At the AM05 level, silver-site zinc in rhombohedral AgNi$_{2}$AsO$_{6}$ [R3, No. 146] (1 out of 4) (remark: doubtful: it includes the strain energy of another functional's geometry) shows a substitution energy of -3.0 eV.

At the DFT-PBEsol level, Se substituting for Te (site 2 of 2) in In4SbTe3 [I4/mmm] (1 in 12) shows a substitution energy of -0.3 eV.

At the DFT-PBEsol level, Ba2SnTe3 [C2/c] shows a shear modulus (Hill average) of 16.36 GPa, a Young's modulus (Hill average) of 41.88 GPa, a Poisson's ratio (Hill average) of 0.280, a longitudinal speed of sound in a polycrystal of 3.114 km/s and a transverse speed of sound in a polycrystal of 1.721 km/s.

According to DFT-HSE06, silicon-site indium in tetragonal Sr$_{3}$SiO$_{5}$ [P4/ncc, No. 130] (1 out of 4) (remark: doubtful: the cell isn't fully relaxed) has a theoretical widest gap near the Fermi level of 4.393 eV, a theoretical gap between filled and empty levels of 0.000 eV, a net spin moment of the cell of 1 μB and a largest spin moment on one atom of 0.384 μB.

According to MACE-MPA-0 (machine-learned potential), L12 CrCo3 [Pm-3m] has a bulk modulus of 198 GPa.

According to rMS-RPBEl, chlorine-site selenium in monoclinic K$_{4}$HClBr$_{2}$ [P2/m, No. 10] (1 out of 4) (remark: doubtful: it includes the strain energy of another functional's geometry) has a substitution energy of 3.0 eV.

At the DFT-r2SCAN level, the (101) surface of Sc3Ru2Al [P4/mmm] (6.1 Å film) shows a work function of 3.6 eV.

According to DFT-r2SCAN, a neutral germanium self-interstitial in orthorhombic Zn$_{3}$In$_{2}$Ge$_{3}$N$_{8}$ [Cmm2, No. 35] (32-atom host supercell) has a largest shift of a host atom of 1.921 Å.

At the DFT-r2SCAN level, the (001) face of orthorhombic BaCa$_{2}$Sn [Cmcm, No. 63] (9.0 Å slab) shows a density of states within about 0.2 eV of the Fermi level of 1.146 states/eV per atom.

According to DFT-r2SCAN, a neutral nickel-on-titanium antisite defect (next to 5 Ge) in monoclinic Ti$_{4}$NbNi$_{3}$Ge$_{4}$ [Pm, No. 6] (24-atom host supercell) has a mean outward shift of the defect site's first shell of neighbours of -0.081 Å and a largest shift of a host atom of 0.099 Å.

According to r2SCAN+D3(BJ), iodine-site sulfur in orthorhombic RbH$_{2}$SeI [Pmma, No. 51] (1 out of 8) has a net spin moment of the cell of 1 μB and a largest spin moment on one atom of 0.112 μB.

According to GW (G₀W₀@r2SCAN), magnesium-site titanium in chalcopyrite MgGeAs$_{2}$ (1 out of 8) has a theoretical gap between filled and empty levels of 0.515 eV.

At the DFT-r2SCAN level, the (010) surface of Pt3Cu2In [Cmmm] (18.1 Å film) shows a density of states within about 0.2 eV of the Fermi level of 0.371 states/eV per atom.

At the DFT-PBEsol level, an isolated sheet of Hf$_{3}$PtS$_{8}$ shows an electron affinity of 5.0 eV.

According to DFT-HSE06, the (001) face of tetragonal MgYGe [I4/mmm, No. 139] (22.7 Å slab) has a density of states within about 0.2 eV of the Fermi level of 0.248 states/eV per atom.

According to DFT-PBEsol, nitrogen-site oxygen (site 1 of 3) in monoclinic BaHfWN$_{4}$ [P2$_{1}$/m, No. 11] (1 out of 16) has a theoretical widest gap near the Fermi level of 1.947 eV and a theoretical gap between filled and empty levels of 0.000 eV.